amorphous InGaZnO4 (cooled at 3 K/ps), O atom (neighbours Ga at 1.86 Å (which has 3 O), Zn at 1.93 Å (4 O), In at 2.15 Å (5 O); 2.1 Å from the defect) at an O vacancy (charge 0; the missing O was bonded to 3 Ga; nearest metals Ga at 1.7 Å, Ga at 1.9 Å, Ga at 2.4 Å, Ga at 2.8 Å and Zn at 3.3 Å) by r²SCAN with a full core hole (remark: such values missed their lab check; a learned potential made the glass) -> defect-induced shift of the same atom's O K-edge onset -0.36 eV, shift of the intensity-weighted mean energy of the O K-edge absorption vs. the same atom with the defect absent -0.17 eV